MS-PBEl predicts that a neutral H vacancy in HCrO2 in Cc (32-atom cell, from the pure elements) (remark: doubtful: it includes the strain energy of another functional's geometry) has a formation energy of 1.33 eV.
DFT (PBEsol) predicts that the (100) facet of Zn₂NBr in Pna2₁ (slab thickness = 12.4 Å) has an electron affinity χ of 4.14 eV.
HSE06+D3(BJ) predicts that a 2D slab of In₂Ga₄Te₃S₃ in Cm (1-layer-thick film) (remark: doubtful) has an electron affinity χ of 3.83 eV.
hybrid DFT (HSE06) predicts that the (100) surface of perovskite LuGaO3 in Pnma (11.0 Å film) has an average nearest-neighbor distance of 1.984 Å, a film thickness (nucleus to nucleus) of 9.970 Å and a minimum atomic pair distance r_min of 1.877 Å.
DFT (PBEsol) gives RbGeF₂Cl in P2₁/m an enthalpy of formation of -2.10 eV per atom.
DFT (r2SCAN) predicts that TiMo₂RuN₄ in P3̄m1 has a V/N of 9.9 Å³/atom.
r²SCAN+SOC gives a neutral missing indium atom (site 2 of 2) in Pt₁₂PdIn₃ in P4/mmm (calculated in a cell of 32 atoms) an average DOS within approximately ±0.4 eV of the Fermi level of 0.840 states/eV per atom.
BEEF-vdW predicts that the (110) facet of FeRh₅Ga₄ in P4/mmm (slab thickness = 6.3 Å) has a net magnetization of 0.42 μB per atom.
hybrid DFT (HSE06) predicts that the (112̄0) facet of KScSe₂ in R3̄m (slab thickness = 3.9 Å) has an average nearest-neighbor distance of 2.765 Å, a film thickness (nucleus to nucleus) of 2.479 Å and a minimum atomic pair distance r_min of 2.569 Å.
DFT (PBEsol) gives the (112̄0) facet of Sc₂In₃N₅ in R3m (slab thickness = 7.0 Å) a calculated bandgap energy of 0.97 eV.
DFT (PBEsol) predicts that Sc₃CAs in Cmcm has a B0 of 109 GPa.
DFT (PBEsol) gives the (112̄0) facet of Y₄CuZn₂Ga in R3̄m (slab thickness = 4.9 Å) an average DOS within approximately ±0.2 eV of the Fermi level of 1.216 states/eV per atom.
DFT-LDA gives the (110) facet of IrCo₂Al in P4/mmm (slab thickness = 9.2 Å) an average DOS within approximately ±0.2 eV of the Fermi level of 1.475 states/eV per atom, a spin polarization near the Fermi level of -12.42 % and a maximum spin magnetic moment on a single atom of 0.832 μ_B.
r²SCAN+rVV10 gives B₃PN₂ in Cmcm a CBM effective mass of 0.61 m_0.
SG4 gives Sc₃RuGa₂Al₂Zn in Amm2 an average DOS within approximately ±0.4 eV of the Fermi level of 0.687 states/eV per atom and a Sc₃RuGa₂Al₃–Sc₃RuGa₂Zn₃ mixing energy (P6̄2m endmembers as reference) of 0.137 meV atom⁻¹.
DFT (PBEsol) gives the (100) surface of NbCu2 in I4/mmm (8.1 Å film) an average DOS within approximately ±0.2 eV of the Fermi level of 0.780 states/eV per atom.
hybrid DFT (HSE06) gives a neutral Ti vacancy (next to 7 Rh and 1 Ti) in Ti4Rh3 in R-3 (28-atom cell) an average DOS within approximately ±0.4 eV of the Fermi level of 0.672 states/eV per atom.
optB88-vdW predicts that a neutral Y vacancy in Y2RhGa6 in P-3 (27-atom cell) has an average DOS within approximately ±0.4 eV of the Fermi level of 0.508 states/eV per atom.
r²SCAN+D3(BJ) gives a substitutional aluminum impurity at the platinum site in SnPtSe₄ in P3̄m1 (12.5% Al doping) a lattice constant a of 3.768 Å, a lattice parameter c of 22.90 Å, an avg. dopant–NN distance (6 neighbors) of 2.567 Å and a lattice volume change on a per-atom basis of -0.216 %.
r²SCAN+rVV10 gives the (010) surface of TaNbNi2Al4 in Cm (5.6 Å film) a vacuum work function of 4.42 eV.
HSEsol gives a 2D slab of Sn₂SSe₃ in R3̄m (2-layer-thick film) a calculated Eg^dir of 1.362 eV.
hybrid DFT (HSE06) gives GaSnBi in I4mm an average DOS within approximately ±0.2 eV of the Fermi level of 0.498 states/eV per atom and a Fermi velocity averaged over the Fermi surface of 11.20 10⁵ m/s.
DFT (r2SCAN) predicts that the (001) surface of pyrite-type FeTe2 in Pa-3 (12.4 Å film) has an E_surf of 0.75 J m-2.
mBEEF gives a neutral H interstitial in BeO in P63/m (36-atom cell, Be-rich) a formation energy of 2.73 eV.
r²SCAN+D3(BJ) gives a 2D slab of Ag₂BrCl₃ in Pm (5-layer-thick film) a cleavage energy of 0.29 J m-2.
PBEsol+D3(BJ) gives Ga3B2P5 in R3m a calculated largest spacing between adjacent energy levels near the Fermi level of 0.638 eV and a calculated gap between the highest occupied and lowest unoccupied levels of 0.638 eV.
r²SCAN+D3(BJ) predicts that Zr₂VSe₆ in R3̄ has an enthalpy of formation of -1.27 eV per atom.
DFT (r2SCAN) predicts that CsAgS₃ in C2/c (remark: doubtful) has a harmonic average of the effective mass of holes over crystal directions of 1.884 m_0.
DFT (r2SCAN) gives a neutral Si vacancy (site 2 of 4) in NbW3Si8 in P4/mmm (48-atom cell) an average outward movement of the atoms coordinating the defect site of -0.026 Å and a maximum host-atom displacement of 0.148 Å.
DFT (r2SCAN) gives a substitutional cadmium impurity at the indium site in Mg₂HfIn in P4/mmm (1 in every 8 substituted) a ΔE_sub of 0.60 eV.
hybrid DFT (HSE06) predicts that the (101̄1) facet of CoAs₂O₆ in P3̄1m (slab thickness = 6.1 Å) (remark: not the ground state) has an ionization potential of 8.41 eV.
MACE-MPA-0+D3(BJ) (machine-learned potential) predicts that a substitutional silicon impurity at the phosphorus site in In₃NP₂ in Imm2 (1 in every 10 substituted) has a ΔE_sub of 1.21 eV.